BaCa2FeO5 in Immm
functional: HSE06
density of states within about 0.4 eV of the Fermi level: 0.146 states/eV per atom
spin polarisation near the Fermi level: 100 %
largest spin moment on one atom: 3.592 μB

AgC2N3 in Pnma, -1% biaxial strain in the (001) plane
functional: vdW-DF2
calculated smallest direct gap: 3.820 eV

Pb2Nb2O7 in Cmc21
functional: BEEF-vdW
remark: doubtful: it includes the strain energy of another functional's geometry
formation energy: -2.24 eV per atom

InAl3Te4 in P63mc
functional: LDA
electron effective mass: 0.34 electron masses

TiNbV4 in F-43m
functional: SevenNet-0 (machine-learned potential)
lowest optical phonon at the zone centre (negative if imaginary): 91.47 cm⁻¹

Ag3Pt in Pm-3m
functional: rSCAN
volume: 16.6 Å³ per atom

InPtTiLi in F-43m
functional: PBEsol
static dielectric constant: 30.3

Zn4MgSe3Te2 in Cm
functional: vdW-DF-C09
volume: 25.4 Å³ per atom

BiCdRbI6 in P312, under an applied pressure of 4.5 GPa
functional: r2SCAN
lowest optical phonon at the zone centre (negative if imaginary): -30.40 cm⁻¹
mean electronic relative permittivity: 4.972
long-wavelength refractive index (mean over directions): 2.230
birefringence (extraordinary less ordinary index): -0.111

Ga3Fe4Ge in P4/mmm
functional: PBEsol
density of states within about 0.2 eV of the Fermi level: 0.988 states/eV per atom
spin polarisation near the Fermi level: -53.57 %
shear modulus (Hill average): 94.04 GPa
Young's modulus (Hill average): 243.9 GPa
elastic constant C11: 292.0 GPa
elastic constant C12: 156.9 GPa

HfZrBr5Cl in Cm
functional: r2SCAN+D3(BJ)
highest zone-centre vibration of the computed cell: 303.5 cm⁻¹
energy of mixing from Zr2Br5Cl and Hf2Br5Cl in the Amm2 structure: -3.793 meV/atom

Sn2CdMg2Te5 in R3m
functional: HSE06
calculated smallest direct gap: 1.083 eV